crystal	space group	case	theory	remark	change in the work of rigid separation from the pure host value, per iridium atom [eV]	ideal cleavage strength (rigid separation, estimated at the opening where the r2SCAN stress peaks) [GPa]	relative change in peak traction compared with the pure crystal, estimated at the r2SCAN peak opening [%]
cubic molybdenum	Im3̄m, No. 229	(100) cleavage through a layer of substitutional Ir on Mo sites, 2.52 Ir atoms/nm² (1 per 4 primitive surface cells), charge-neutral supercell, cleaved between atomic layers 1.58 Å apart	PBEsol on rescaled r²SCAN geometries	not checked against measurements; may be of another magnetic state	-1.38	39.7	-6.0
cubic rhodium metal	Fm3̄m, No. 225	(111) cleavage through a layer of substitutional Ir on Rh sites, 4.0 Ir atoms/nm² (1 per 4 primitive surface cells), charge-neutral supercell, cleaved between atomic layers 2.19 Å apart	RPBE on rescaled r²SCAN geometries	not checked against measurements	0.17	31.2	4.6